With MACE-MPA-0 (machine-learned potential), we obtain for NiAs-type NbS (uniaxial strain ε = -2% along [1-100]) an energy relative to the unstrained cell of 3.012 meV/atom and a uniaxial stress, positive in tension of -3.169 GPa.
With r2SCAN meta-GGA, we obtain for TaLa2NaSO5 (space group Pc, #7) a highest zone-centre vibration of the computed cell of 735.1 cm⁻¹ and an energy of mixing from NaLa2TaO6 and NaLa2TaS6 in the P21/c structure of 35.92 meV/atom.